We ran PBEsol on Y3ScGaInN6 (space group Cm) and found that its volume is 12.7 Å³ per atom.

We ran LDA on the (10-10) surface of ordered Sn₀.₅Si₁.₅Ge₃Pb (space group P31m) (thickness t = 18.7 Å) (remark: doubtful: it includes the strain energy of another functional's geometry) and found that its surface energy is 0.78 J/m².

We ran PBE on ordered AlSb₀.₇₅P₀.₂₅ (space group P-43m) and found that its energy of formation is -0.23 eV per atom.

When substitutional zinc on the indium site (next to 1 As and 3 P) in In₆P₅As (space group C222) (sublattice concentration 1/12) is calculated with r²SCAN+D3(BJ)-ATM, the substitution energy is 0.84 eV.

When β-PbO (space group Pbcm) is calculated with PBE0@PBE, the calculated band gap is 3.71 eV. Experimentally, it has a band gap of 2.7 eV (orthorhombic, indirect).

We ran PBE on the (001) surface of CuCo₂ (space group P2/m) (thickness t = 18.5 Å) and found that its surface energy is 1.62 J/m².

When the (11-20) surface of AlY₃N₄ (space group R-3m) (thickness t = 6.7 Å) is calculated with HSEsol, the ionization potential is 3.48 eV.

When KNaSb2O6 (space group R3) is calculated with RPBE, the transverse speed of sound in a polycrystal is 2.432 km/s and the elastic Debye temperature is 314.2 K.

When Al₂NP (space group R-3m) is calculated with PBEsol, the density of states within about 0.2 eV of the Fermi level is 0.206 states/eV per atom and the mean Fermi velocity is 8.208 10⁵ m/s.

When the (11-20) surface of Cd2AsBr (space group P3m1) (9.0 Å film) is calculated with HSE06, the calculated band gap is 1.52 eV.

When In4PN3 (space group P-43m) is calculated with PBE, the highest zone-centre vibration of the computed cell is 467.3 cm⁻¹ and the energy of mixing from InP and InN in the F-43m structure is 120.0 meV/atom.

We ran r²SCAN+rVV10 on a nanosheet of ordered W₀.₂₅Mo₀.₇₅O₃ (space group Amm2) (1-layer) (remark: doubtful) and found that its electron affinity is 8.01 eV.

When PbF₂ (space group Fm-3m) is calculated with PET-MAD-S 1.6 (machine-learned potential), the energy of formation is -2.60 eV per atom. Experiment gives it a formation enthalpy of -161.6 kcal/mol (β, 298 K).

We ran r2SCAN on C16 NiZr₂ (space group I4/mcm) and found that its density of states within about 0.2 eV of the Fermi level is 0.960 states/eV per atom.

We ran r2SCAN on a neutral sulfur-on-copper antisite in lautite (CuAsS) (space group Pnma) (24-atom supercell, referenced to the pure elements) and found that its defect formation energy is 2.43 eV.

We ran r2SCAN on MnPd2Li (space group Fm-3m) and found that its density of states within about 0.4 eV of the Fermi level is 0.240 states/eV per atom, its spin polarisation near the Fermi level is -7.61 % and its largest spin moment on one atom is 4.053 μB.